Simulation summary

Crystal & Symmetry & experimental value & Method & Compression modulus [GPa] \\
\hline
Ag1 F6 Rh1 & P$\bar{1}$ & - & DFT-r2SCAN & 30 \\
hexagonal perovskite Ba$_3$TmRu$_2$O$_9$ & - & - & DFT-r2SCAN & 135 \\
B1 Co1 Ni1 & Fmmm & - & DFT-r2SCAN & 264 \\
Ba1 O7 Sr1 Ta2 & Immm & - & DFT-r2SCAN & 132 \\
La9 Sc1 Sn2 & P4/mmm & - & DFT-r2SCAN & 35 \\
Rh3 Te4 & Fd$\bar{3}$m & - & DFT-r2SCAN & 103 \\
Au1 Pd2 Sc1 & P4/mmm & - & DFT-r2SCAN & 159 \\
Ag5 Al7 Ca1 & Imm2 & - & DFT-r2SCAN & 92 \\
Ir1 Ru6 V5 & Immm & - & DFT-r2SCAN & 281 \\
Al1 Cu1 Sc2 & P4/mmm & - & DFT-r2SCAN & 88 \\
Br1 Na3 O1 & Pm$\bar{3}$m & bulk modulus 58.6 GPa (cubic) & DFT-r2SCAN & 36 \\
Mo13 Nb3 & Pm$\bar{3}$m & - & DFT-r2SCAN & 256 \\
HfTiC & C2/m & - & DFT-r2SCAN & 138 \\
Bi1 La4 Sb3 & I4/mmm & - & r²SCAN+rVV10 & 56 \\
B2 La2 N2 Ni1 Rh1 & P$\bar{4}$m2 & - & DFT-r2SCAN & 168 \\
Sr2ZnBi2 & Ibam & - & r²SCAN+rVV10 & 37 \\
Dy1 Ga1 Pd1 & Pnma & - & DFT-r2SCAN & 105 \\
Mg2Ir & Cmcm & - & DFT-r2SCAN & 109 \\
Bi1 Ge1 K1 S4 & P2$_1$/c & - & r²SCAN+rVV10 & 22 \\
Pt1 Si3 Sr2 & Fmmm & - & DFT-r2SCAN & 74 \\
Ni1 Pd1 Ti1 Zn1 & I$\bar{4}$m2 & - & DFT-r2SCAN & 175 \\
Ga3 Pt4 Sb1 Sr2 & P$\bar{4}$m2 & - & DFT-r2SCAN & 105 \\
Mn1 Pd1 Zr2 & P4/mmm & - & DFT-r2SCAN & 108 \\
LaHf2Ir2 & I4/mmm & - & DFT-r2SCAN & 138 \\
Co1 Rh1 Sn1 Ti1 & F$\bar{4}$3m & - & DFT-r2SCAN & 181 \\
Cr1 In1 Mn1 S4 & Imma & - & DFT-r2SCAN & 79 \\
In1 Mg3 Rh3 & R$\bar{3}$m & - & DFT-r2SCAN & 114 \\
Au1 Nb2 W1 & Cmmm & - & DFT-r2SCAN & 212 \\
Mg1 Mn1 O7 P2 & C2 & - & r²SCAN+U & 126 \\
Ta3SiN4 & Pm-3m & - & DFT-r2SCAN & 295 \\
Sc2P3N7 & P-421m & - & DFT-r2SCAN & 196 \\
Ir1 Pd2 Te6 & P$\bar{3}$1m & - & r²SCAN+rVV10 & 63 \\